Computed values

Q: What does r2SCAN+rVV10 give for indium cluster containing 6 atoms, supported on platinum(111) (lowest-energy 3D or upright configuration) (remark: the program warned about an electronic state)?
A: The shortest In-In distance within the cluster is 3.08 Å, the shortest distance to a surface Pt atom is 2.61 Å, the net Bader charge on the cluster is 2.74 e, the net Hirshfeld spin moment on the cluster is 0.0 μB and the adhesion energy against the free cluster frozen in this shape (positive if bound) is 14.91 eV.